With PBEsol, we obtain for BaSrZr2O6 (Pmm2) a shear modulus (Hill average) of 84.17 GPa, a Young's modulus (Hill average) of 213.8 GPa, a Poisson's ratio (Hill average) of 0.270, a longitudinal speed of sound in a polycrystal of 6.796 km/s and a transverse speed of sound in a polycrystal of 3.813 km/s.
Calculations on 3R-gallium selenide with PBE+D3(BJ) yield a lattice constant a of 3.780 Å, a lattice constant c of 23.80 Å, a density of 5.032 g/cm³, a mean distance to the nearest neighbour of 2.467 Å, a shortest distance from Ga to its first shell of neighbours of 2.451 Å and a longest distance from Ga to its first shell of neighbours of 2.483 Å. Experiment gives it a = 3.755, c = 23.91 Å (γ (3R)). Experiment gives GaSe (hexagonal) a density of 5.03 g/cm³ (300 K).
With PET-OMat-S (machine-learned potential), we obtain for orthorhombic PtNiSi2 (Pmc21) a volume of 13.7 Å³/atom.
Calculations on monoclinic InAlO3 (C2/m) with PBE yield a lattice constant a of 13.03 Å, a lattice constant b of 3.196 Å, a lattice constant c of 5.978 Å, a density of 5.161 g/cm³, a mean distance to the nearest neighbour of 1.855 Å and a β of the conventional cell of 101.1 °.
Calculations on monoclinic TaNbO5 (P2/m) (+0.75% (001) biaxial strain) with PBE (remark: doubtful) yield a hole mass (harmonic mean over directions) of 5.774 m_e.
With PBE, we obtain for orthorhombic BaMnPbSb (Imm2) (keeping the BaMnPbBi lattice) a mean distance to the nearest neighbour of 3.116 Å and a mean distance from the Sb site to its first shell of neighbours of 3.301 Å.
Calculations on trigonal BSbO4 (P3121) with mBJ yield a calculated band gap of 4.49 eV.
With optB86b-vdW, we obtain for θ-Al2Cu (I4/mcm) (+3% biaxial strain in the (001) plane) (remark: doubtful: the k-mesh, or the interpolation on it, may be too coarse) a density of states within about 0.2 eV of the Fermi level of 0.322 states/eV per atom.